{"compound": "MnPtFe6", "space_group": "P-6m2", "method": "r²SCAN", "density [g/cm³]": 9.299, "mean distance to the nearest neighbour [Å]": 2.563, "lattice constant a [Å]": 5.244, "lattice constant c [Å]": 4.387, "mean distance from the Mn site to its 12 nearest neighbours [Å]": 2.647}
{"compound": "Ge3Pb8C", "space_group": "P3m1", "method": "r²SCAN", "density [g/cm³]": 7.904, "mean distance to the nearest neighbour [Å]": 2.651, "lattice constant a [Å]": 4.479, "lattice constant c [Å]": 22.83, "mean distance from the Pb site to its 4 nearest neighbours [Å]": 2.868}
{"compound": "CrCo3", "space_group": "Pmmm", "method": "GGA-PBEsol", "density [g/cm³]": 9.275, "mean distance to the nearest neighbour [Å]": 2.425, "lattice constant a [Å]": 2.430, "lattice constant b [Å]": 3.450, "lattice constant c [Å]": 4.885, "mean distance from the Co site to its 12 nearest neighbours [Å]": 2.436}
{"compound": "MgAuSb", "space_group": "F-43m", "system": "biaxially strained by +1% in the (001) plane", "method": "r²SCAN", "density [g/cm³]": 8.340, "mean distance to the nearest neighbour [Å]": 2.810, "shortest distance from Au to its first shell of neighbours [Å]": 2.810, "longest distance from Au to its first shell of neighbours [Å]": 2.810, "strain normal to the (001) plane [%]": -1.242}
{"compound": "Ca2V2Ni11Pd", "space_group": "I4/mmm", "method": "r²SCAN", "density [g/cm³]": 7.697, "mean distance to the nearest neighbour [Å]": 2.497, "lattice constant a [Å]": 5.250, "lattice constant c [Å]": 14.62, "mean distance from the V site to its 12 nearest neighbours [Å]": 2.528}
{"compound": "PdCo3", "space_group": "P-6m2", "method": "GGA-PBEsol", "density [g/cm³]": 10.14, "mean distance to the nearest neighbour [Å]": 2.453, "lattice constant a [Å]": 2.565, "lattice constant c [Å]": 8.142, "mean distance from the Pd site to its 12 nearest neighbours [Å]": 2.593}
{"compound": "Li2PtF6", "space_group": "Fm-3m", "method": "HSE", "density [g/cm³]": 4.522, "mean distance to the nearest neighbour [Å]": 2.111, "lattice constant a [Å]": 7.799, "mean distance from the F site to its first shell of neighbours [Å]": 1.926, "experiment": "Li2PtF6 (Na2SnF6 type, P21/c): density 5.41 g/cm³ (X-ray)"}
{"compound": "InCuS", "space_group": "R-3m", "method": "r²SCAN", "density [g/cm³]": 5.210, "mean distance to the nearest neighbour [Å]": 2.342, "lattice constant a [Å]": 6.111, "lattice constant c [Å]": 24.88, "mean distance from the S site to its first shell of neighbours [Å]": 2.144}